DFT results

Formula  Case  Theory  Result
[Ge(H2PO4)2(OH)2(H2O)] dissolved in water  trigonal bipyramidal, singlet, ligand bound by 2 phosphoryl O, protonated at phosphoryl O ×4; ligand, in any protonation state: phosphate  ωB97M-V/SMD//B3LYP-D4 with no outer waters  IAO charge on Ge 1.76 e; average net charge per H2PO4 ligand from IAO population analysis -0.56 e; average OH ligand charge (IAO) -0.43 e; aqua ligand charge (IAO) 0.23 e; IAO charge on the most positive H 0.452 e
[Ge(C3H2O4)(OH)3(H2O)]- (solvent: water)  distorted octahedral, singlet, ligand bound by 2 carboxyl O; ligand, in any protonation state: malonate  ωB97M-V/SMD//B3LYP-D4 with no outer waters  IAO charge on Ge 1.69 e; intrinsic atomic orbital charge on the malonate ligand -1.29 e; average OH ligand charge (IAO) -0.52 e; aqua ligand charge (IAO) 0.16 e; IAO charge on the most positive H 0.430 e
[Ge(HPO4)(OH)3]- (solvent: water)  tetrahedral, singlet, ligand bound by 1 phosphoryl O, protonated at phosphoryl O; ligand, in any protonation state: phosphate  ωB97M-V/SMD//B3LYP-D4 with no outer waters  IAO charge on Ge 1.80 e; intrinsic atomic orbital (IAO) charge of the HPO4 ligand -1.42 e; average OH ligand charge (IAO) -0.46 e; IAO charge on the most positive H 0.426 e
[Ge(OH)6]²⁻(aq)  octahedral, singlet  ωB97M-V/SMD//B3LYP-D4 with no outer waters  IAO charge on Ge 1.64 e; average OH ligand charge (IAO) -0.61 e; IAO charge on the most positive H 0.369 e